## F-covered monoclinic HfO₂(1̄11), 18.3 F atoms/nm², reaction Hf* + 4 F* + Hacnac(g) → Hf vacancy + HfF3(acnac)(g) + HF(g) (acnac = 4-iminopent-2-en-2-olate) at a top Hf atom (originally bonded to 6 F; already out on the surface, 6.3 Å from its lattice site), 1.31 nm² supercell with the surface rebuilt
HSE06-D3(BJ)//r2SCAN+rVV10 results
remark: r2SCAN+rVV10 missed its lab check on which materials etch; the surface has many rebuilt forms, and lower ones may exist; the surface is metastable, as it has a lower form
net reaction energy per atom removed: 2.20 eV

## amorphous In-Ga-Zn-O (In:Ga:Zn = 2:1:2), Zn atom (bonded to 4 O; 3.29 Å from the defect) at an O vacancy holding one H (charge -1; as H on metal; the missing O was bonded to 1 Ga and 3 Zn; nearest metals Zn at 1.7 Å, Ga at 2.1 Å, Zn at 2.5 Å, Zn at 2.8 Å and In at 2.8 Å)
LAK on r2SCAN geometries results
remark: such values missed their lab check; a learned potential made the glass; it may ionize in a larger cell; metals trap two of the electrons, and in HSE06 such forms are almost never as stable as charge +1
nuclear quadrupole coupling constant C_Q of ⁶⁷Zn: -22.5 MHz

## shorted metal-ferroelectric-metal structure of Pca2_1 ZrO₂(001) with Ti-terminated TiN(111) as top and bottom electrodes, 8 cation planes thick, rock-salt TiN strained to fit the film, abrupt single-domain model, polarization counted from cubic fluorite, with 1/2 N added for each outermost cation at its top interface, polarized toward the top interface, planes counted from the interface that the polarization points away from
r2SCAN+rVV10 results
remark: not checked against measurements
average Bader charge of the cations in cation plane 1: 2.21 e
average Bader charge of the cations in cation plane 2: 2.67 e
average Bader charge of the cations in cation plane 3: 2.68 e
average Bader charge of the cations in cation plane 4: 2.68 e
average Bader charge of the cations in cation plane 5: 2.68 e
average Bader charge of the cations in cation plane 6: 2.65 e

## MgZnO2 (Pmc21) with H on 6.25% of the O sites (2.6×10²¹ cm⁻³), ordered alloy, periodic array of neutral dopants, site beside 2 Mg and 2 Zn, at the undoped r2SCAN lattice, site symmetry m, no spin-orbit coupling
HSE06 on r2SCAN geometries results
remark: this method missed its lab check; another form is close in energy, and other methods may prefer it
theoretical Δ(EC − EV) of the pristine host with the same density n of jellium-compensated electrons: -0.304 eV
optical band gap widening (undoped host, same electron concentration, jellium background): 1.417 eV
optical effective mass of the undoped host with the same number of electrons added in a jellium background: 0.547 m_e
unscreened plasma energy ħω_p of the undoped host at the same electron density in jellium: 2.58 eV

## amorphous In-Ga-Zn-O (In:Ga:Zn = 3:2:1), O atom (neighbours Zn at 2.01 Å (which has 5 O), In at 2.11 Å (5 O), In at 2.17 Å (6 O), In at 2.26 Å (6 O)), quenched, defect-free, sample ID 6, 1 eV broadening applied, energy calibrant: measured ZnO peak
r2SCAN with a full core hole results
remark: not checked against measurements; a learned potential made the glass
O K-edge XAS peak cross-section (1st of 3 peaks): 0.72 Mb
σ_abs at O K-edge peak 2 of 3: 0.92 Mb
O K-edge absorption cross section at the 3rd of 3 peaks: 0.43 Mb

## La-doped polar orthorhombic HfO₂ (Pca2₁) with La on 12.5% of cation sites and charge-compensating vacancies on 3.12% of O sites, +2% biaxial strain relative to the polar phase's (001) plane, lowest-energy orientation for this phase, one Hf₂₈La₄O₆₂ SQS cell
r2SCAN+rVV10 results
mean qB(La): 2.16 e
mean qB(Hf): 2.72 e
mean qB(O): -1.37 e

## rhombohedral LaAlO3 (space group R-3c), interstitial Mn, in the lowest form on its migration path
DFT (PBEsol) results
remark: rough, as the host's stress is far from linear; a rival form or path lies close; the supercell may bias an open shell's anisotropy; not checked against measurements
algebraically smallest eigenvalue of Pij, the elastic dipole tensor, in the +2 charge state with EF at the valence-band edge (positive if the crystal expands): 14.3 eV
elastic dipole tensor, middle principal component, q = +2, EF at VBM, positive if the defect expands the lattice: 18.6 eV
largest elastic dipole eigenvalue at charge +2, Fermi energy at the valence-band maximum (positive if the lattice expands): 32.9 eV

## 3C-CSi, Co(Si) defect, 3C polytype, charge -2, spin 3/2, about Td symmetry, nucleus: C with 4 Si at 1.87 to 1.90 Å, 3.61 Å from the atom with the most spin, mean of 12 alike
r2SCAN on HSE06 geometries results
net spin within the atom's Voronoi cell: 0.004 electrons

## dissociation of adsorbed CoCl₂ into CoCl* and Cl* on the Co/Si-terminated (100) surface of CoSi at a Cl precoverage of 8.5 nm⁻², 1.17 nm² surface supercell
harmonic transition-state theory on RPBE//rev-vdW-DF2 results
remark: the surface itself rearranges; the layer rearranges into a higher form than its reference, and a lower one may exist; an adsorbed state may be short-lived; the barrier may be too high, as the path starts above the reactants' lowest state; only an estimate, as no saddle converged; the reactant is unbound in this method, so this means little
log10 of the forward rate coefficient in s⁻¹ at 200 °C: -1.7
log10 of the forward rate coefficient in s⁻¹ at 300 °C: 0.7
log10 of the forward rate coefficient in s⁻¹ at 400 °C: 2.4

## a regular Si-O bond near the interface of amorphous Al2O3 on amorphous SiO2, 0.4 Å into the amorphous Al2O3 from interface 1, total charge 0, reaction: Si-O + H2 → Si-H + H-O
hybrid DFT (HSE06) results
remark: one path at one site in one model; not checked against measurements
relative energy of the initial state (zero: separated neutral site and H₂ gas molecule): 0.14 eV
FS energy referenced to the separated reactants, neutral site and gas-phase H₂: 0.86 eV

## the gas-phase protolysis Al(CH3)2F + HF → Al(CH3)F2 + CH4
transition-state theory with Eckart tunneling on PW6B95-D3(BJ)//ωB97X-D3(BJ) results
remark: the same calculation in ωB97M-V missed its lab check on rates; overstated, as the saddle lies below the reactants
log10(k∞/cm³ molecule⁻¹ s⁻¹) at 100 °C: -10.6
log10(k∞/cm³ molecule⁻¹ s⁻¹) at 200 °C: -11.1
log10(k∞/cm³ molecule⁻¹ s⁻¹) at 300 °C: -11.4
log10(k∞/cm³ molecule⁻¹ s⁻¹) at 400 °C: -11.6

## reaction Ru(C6H6)(chd)* → Ru(cyclo[CCHCHCHCHCH])(chd)* + H* on Al/Ru-terminated RuAl(110), chd: 1,3-cyclohexadiene
rev-vdW-DF2 results
remark: this method missed its lab check
reaction barrier measured from the adsorbed reactant: 0.26 eV
transition-state level on the energy profile, with the gas-phase reactant as zero: -0.85 eV

## amorphous indium-gallium oxide (1:2 In:Ga), O atom (bonded to 2 In and 1 Ga; 3.20 Å from the defect) at interstitial H (charge -1; as H on metal; nearest metals Ga at 1.7 Å, In at 1.9 Å, In at 2.4 Å, Ga at 2.9 Å and Ga at 3.4 Å)
HSE06 on r2SCAN geometries results
remark: such values missed their lab check; a learned potential made the glass; usually not the lowest form at this charge
¹⁷O NMR quadrupolar coupling parameter C_Q: 4.08 MHz

## ferroelectric orthorhombic HfO₂, nearest-neighbor F(O)–C(O) pair, charge 0, spin 1/2, on the O site with 3 Hf at a mean 2.10 Å and the O site with 4 Hf at a mean 2.18 Å, about C1 symmetry, nucleus: O with 3 Hf at 2.01 to 2.17 Å, 2.82 Å from the atom with the most spin
DD-PBE0 on HSE06 geometries results
remark: this charge is never the stable one; the electron may be partly the host's own
a_iso(¹⁷O): -7.70 MHz
anisotropic ¹⁷O hyperfine coupling constant b (A∥ = a + 2b): -3.09 MHz
¹⁷O nuclear quadrupole coupling e²Qq/h: 1.78 MHz
net spin within the atom's Voronoi cell: 0.018 electrons

## antipolar o-ZrO₂ (Pbca) with 6.25% of cation sites occupied by Mg and 12.5% by Nb, 0 GPa, Zr₂₆Nb₄Mg₂O₆₄ quasirandom supercell, single configuration
r2SCAN+rVV10 results
effective coordination of Nb atoms: 6.4
d_mean(Nb), bond length: 2.043 Å
effective coordination of Zr atoms: 6.8
d_mean(Zr), bond length: 2.143 Å
effective coordination of Mg atoms: 6.5
d_mean(Mg), bond length: 2.169 Å

## hydroxylated α-Al₂O₃(0001) with a bridging OH density of 15.3 nm⁻², band of the Al-O stretch of OH bonded to two Al and Hf (the higher in wavenumber of 2 such; one mode per cell) at the reacting site after the step O-H* + O-HfCl3* → (O)2HfCl2* + HCl (earlier: HfCl4 binds at O-H and loses Cl as HCl), 1.4 nm² supercell
DFT (PBEsol) results
remark: not checked against measurements; the product may have lower forms; less sure, as it couples to atoms that were held; rough, from few k-points
per-cell infrared absorption intensity summed over x and y in the surface plane: 82 km/mol

## gas-phase protolysis Rh(acac)(cod) + (CH3)3CNH2 → Rh((CH3)3CNH)(cod) + Hacac, Hacac: acetylacetone (enol), acac: acetylacetonate, cod: 1,5-cyclooctadiene
r2SCAN-D4//ωB97X-D3(BJ) results
remark: the same calculation in ωB97M-V missed its lab check on transition metals' reaction enthalpies
enthalpy of reaction at 298 K: 146.7 kJ mol⁻¹

## bare CoSi2(111), ending in a Si-Co-Si trilayer, surface Co atom (bonded to 7 Si, and to P of the adsorbate; 0.2 Å below the adsorbate-free surface's top heavy atom) beside intact adsorbed PCl3, coverage 0.91 per nm²
r2SCAN+rVV10 results
remark: at best metastable, as a reacted form is lower
minimum bond distance r_min(Co–Si): 2.29 Å
distance from Co to its farthest bonded Si neighbor: 2.63 Å
surface–adsorbate Co–P bond length: 2.09 Å

## pre-reaction complex of the gas-phase ligand exchange Si(CH₃)₃(OCH₃) + Al(CH₃)₃ → Si(CH₃)₄ + Al(CH₃O)(CH₃)₂, in the singlet electronic state
ωB97X-D3(BJ) results
Si–O separation for the bond that undergoes scission in the reaction: 1.71 Å
Mayer bond order of the Si–O bond broken in the reaction: 0.87
Al–C separation for the bond that undergoes scission in the reaction: 1.98 Å
Mayer bond order of the Al–C bond broken in the reaction: 1.04
Si-C bond distance (bond that forms during the reaction): 3.71 Å
Mayer bond order of the Si–C bond formed in the reaction: 0.00

## HfSiO4 (space group I41/amd), F on O's site next to N on O's site, charge -1, spin 1/2, about Cs symmetry
PBEsol on HSE06 geometries results
remark: this charge is never the stable one
total spin population on the F atoms: 0.00 electrons
total spin population on the Hf atoms: 0.08 electrons
total spin population on the N atoms: 0.07 electrons
total spin population on the O atoms: 0.35 electrons
total spin population on the Si atoms: 0.50 electrons

## gaseous B(tBu)2, name: bis(tert-butyl)boron
ωB97M-V//ωB97X-D3(BJ) results
remark: not checked against measurements; a ground state's spin is unsure
electron affinity E(optimized neutral) − E(optimized anion): 0.12 eV

## WH(CH₃)₅ + SiH₄ → WH₂(CH₃)₄ + SiH₃CH₃ (gas-phase ligand exchange)
transition-state theory with Eckart tunneling on ωB97M-V//ωB97X-D3(BJ) results
remark: not checked against measurements
log10 per-collision reaction probability (HPL, 100 °C): -10.5
log10 per-collision reaction probability (HPL, 200 °C): -9.5
log10 per-collision reaction probability (HPL, 300 °C): -8.8
log10 per-collision reaction probability (HPL, 400 °C): -8.3

## gaseous SiOCl2, name: dichlorooxosilicon
binary-encounter-Bethe (BEB) theory on G0W0 levels//ωB97X-D3(BJ) results
remark: not checked against measurements
total EI cross section (12 eV): 0.0428 Å²
total EI cross section (15 eV): 0.889 Å²
total EI cross section (20 eV): 3.34 Å²
total EI cross section (30 eV): 6.82 Å²
total EI cross section (50 eV): 9.80 Å²
total EI cross section (70 eV): 10.5 Å²

## Al₃Cu₂ (space group P3̄m1), Cl at a vacancy of Cu near Cu on Al's site, on one Al 2d site
DFT (r2SCAN) results
distance from the Cl defect atom to the nearest Cu site of the perfect lattice: 0.93 Å